First-principles data

1. orthorhombic Ba2 Bi1 Li2 Sb1 in Imma: PBEsol energy of mixing from LiBaBi and LiBaSb in the P4/nmm structure 1.244 meV/atom